{"compound": "6H-SiC", "system": "(0001) in-plane biaxial strain of +0.8%", "method": "PET-OMAD-S (machine-learned potential)", "elastic strain energy [meV per atom]": 2.303, "mean in-plane stress (negative in compression) [GPa]": 4.405}
{"compound": "CdHgZn2Te4", "space_group": "Cm", "system": "+3% strain applied along the [010] axis", "method": "PBE", "remark": "doubtful: the gap is so narrow that the bands may be inverted", "hole effective mass (harmonic mean over directions) [m_e]": 0.078}
{"compound": "ZrTi2N3", "space_group": "Immm", "system": "-2% uniaxial strain along [010]", "method": "PBE", "atomic volume [A^3/atom]": 10.4}
{"compound": "Ag2CuSn", "space_group": "Pmm2", "system": "-1% uniaxial strain along [010]", "method": "PW91", "near-Fermi-level density of states (DOS, window half-width ≈ 0.2 eV) [states/eV per atom]": 0.261}
{"compound": "Sr2ZrTiO6", "space_group": "I4/m", "method": "PBEsol", "atomic volume [A^3/atom]": 12.7}
{"compound": "Mg2C2O3Se3", "space_group": "C2", "method": "RPBE", "heat of formation [eV/atom]": -0.90}
{"compound": "Zn2CdHgS4", "space_group": "P-42m", "method": "PBE", "density [g/cm3]": 5.140, "mean distance to the closest neighbouring atom [Å]": 2.423, "lattice parameter a [Å]": 5.656, "lattice parameter c [Å]": 5.776, "average nearest-neighbor distance at the 4-coordinate S site [Å]": 2.470}
{"compound": "In2GaP3", "space_group": "Imm2", "method": "PET-OMat-S (machine-learned potential)", "G_Hill [GPa]": 34.98, "VRH Young's modulus [GPa]": 88.51, "polycrystalline Poisson's ratio ν (Hill average)": 0.265, "calculated Vickers hardness (empirical relation) [GPa]": 5.283, "polycrystalline longitudinal elastic wave velocity v_l [km/s]": 4.965, "transverse wave speed c_T in a polycrystalline solid [km/s]": 2.807}